Calculated properties

We ran r2SCAN+rVV10 on a La2O2Te(103)/RbH(110) junction and found that its work of separation is 0.606 J/m², its shortest distance across is 2.42 Å and its interface dipole is 1.86 eV.

When I-42d CuInS2(103) on I-42d CuGaS2(103) is calculated with r2SCAN+rVV10, the work of separation is 1.81 J/m², the shortest distance across is 2.28 Å and the interface dipole is 0.179 eV.

When a KZnF3(110)/InGaP2(100) [zincblende (110)] junction is calculated with r2SCAN+rVV10, the work of separation is 0.930 J/m², the shortest distance across is 1.87 Å and the interface dipole is -0.311 eV.

When a Na3OCl(100)/SrTiO3(100) junction is calculated with r2SCAN+rVV10, the work of separation is 1.86 J/m², the shortest distance across is 1.86 Å and the interface dipole is -2.62 eV.

When a ZnPdF6(0001)/SnSe2(0001) junction is calculated with r2SCAN+rVV10, the work of separation is 0.320 J/m², the shortest distance across is 2.97 Å and the interface dipole is 1.94 eV.

When a BiOCl(001)/GaAs(100) junction, coincidence cell 2 is calculated with r2SCAN+rVV10, the work of separation is 0.507 J/m², the shortest distance across is 2.77 Å and the interface dipole is -0.0202 eV.

We ran r2SCAN+rVV10 on P63cm YInO3(10-10) on F-43m ZnTe(100) and found that its work of separation is 1.09 J/m², its shortest distance across is 1.99 Å and its interface dipole is -1.35 eV.

When P63/mmc PtSb(10-11) on Pnma YF3(010) is calculated with r2SCAN+rVV10 (remark: this method failed a lab check: work of separation), the work of separation is 0.361 J/m².

When a HfS2(0001)/tetragonal HfO2(101) junction is calculated with r2SCAN+rVV10, the work of separation is 0.450 J/m², the shortest distance across is 3.12 Å and the interface dipole is -0.711 eV.

We ran r2SCAN+rVV10 on P42/mnm SnO2(100) on P-4m2 InGaP2(100) [zincblende (110)] and found that its work of separation is 1.17 J/m², its shortest distance across is 1.67 Å and its interface dipole is 0.359 eV.

We ran r2SCAN+rVV10 on a TiAlN2(001) [rock salt (100)]/AgAlSe2(103) junction (remark: this method failed a lab check: work of separation) and found that its work of separation is 1.25 J/m².

When a XeIF7(112)/BaSnO3(110) junction is calculated with r2SCAN+rVV10, the work of separation is 1.35 J/m², the shortest distance across is 1.92 Å and the interface dipole is 0.695 eV.

We ran r2SCAN+rVV10 on a GeAsSe(001)/CdP2(010) junction and found that its work of separation is 0.336 J/m², its shortest distance across is 2.90 Å and its interface dipole is -0.281 eV.

When a cubic GeTe(110)/SiO2(110) (I-42d) junction, coincidence cell 2 is calculated with r2SCAN+rVV10, the work of separation is 1.08 J/m², the shortest distance across is 1.80 Å and the interface dipole is -2.41 eV.

We ran r2SCAN+rVV10 on a Li(111)/NbRh3(111) junction, coincidence cell 4 and found that its work of separation is 2.56 J/m², its shortest distance across is 2.47 Å and its contact potential is -2.15 eV.

We ran r2SCAN+rVV10 on P63mc MgTe(11-20) on F-43m GaP(100) and found that its work of separation is 0.940 J/m², its shortest distance across is 2.55 Å and its interface dipole is 0.329 eV.